Calculations on a neutral Sc vacancy in LaScIr4 [F-43m] (24-atom cell) with GGA-PBEsol yield an average displacement of first-nearest-neighbor atoms away from the defect site of 0.017 Å and a greatest distance moved by any host atom of 0.308 Å.
With GGA-PBEsol, we obtain for a neutral Si-on-Pt antisite in orthorhombic PtSi [Pnma] (32-atom cell) an average displacement of first-nearest-neighbor atoms away from the defect site of 0.016 Å and a greatest distance moved by any host atom of 0.206 Å.